r2SCAN run on tetragonal potassium superoxide [No. 139] finished: spin magnetic moment of O = 0.34 Bohr magnetons